compound & system & method & shortest scandium bond at the most stable domain-wall position [Å] & q_Bader(Sc) at the most stable domain-wall site [e] & shortest scandium bond in the energetically preferred domain [Å] & Bader partial charge of the scandium atom in its preferred domain [e] \\
\hline
two Sc atoms substituting for Al, paired, at the 180° domain wall on (11-20) in wurtzite AlN & armchair IDB, q = 0, defect sites (0.333, 0.667, 0) and (-0.667, -0.333, 0) in the nonpolar reference cell, 1 complex per 107 Å² of boundary & r2SCAN+rVV10 & 2.01 & 1.87 & 2.01 & 1.88 \\